DFT results

When H in the W matrix with 20 ppm Ti solute at a temperature of 270 °C is calculated with GGA-PBE, the trap's binding energy is 0.322 eV.

We ran GGA-PBE on H in the W matrix with 100 ppm Hf solute at a temperature of 285 °C and found that its trap's binding energy is 0.239 eV.

When hydrogen in molybdenum with 3000 ppm added titanium under an applied −0.8 GPa at 150 °C is calculated with VASP (PBEsol) (remark: positive pressure is hydrostatic tension), the trap's binding energy is 0.205 eV.